Computed values

Ga<sub>2</sub>In<sub>2</sub>Sb<sub>3</sub>As (space group No. 5) / PBE0 (remark: doubtful: it includes the strain energy of another functional's geometry) / alloy formation enthalpy from the I-42d parent compounds InGaAs<sub>2</sub> and InGaSb<sub>2</sub>: 13.49 meV/atom
TiW<sub>2</sub>HfO<sub>8</sub> (space group No. 65) / PET-OMAD-S (machine-learned potential) / minimum optical phonon frequency ω<sub>min</sub> at the Γ point (imaginary modes negative): 77.03 cm-1
cubic calcium hexafluorozirconate (space group No. 225) / HSE06+BSE / E<sub>b</sub>^exc of the direct-exciton ground state: 3.725 eV / excitation energy of the lowest-lying bright excitonic state: 6.349 eV / refractive index at 589 nm including excitonic effects: 1.464
Sn<sub>4</sub>NiIr (space group No. 123) / OFR2 / formation enthalpy: -0.25 eV atom⁻¹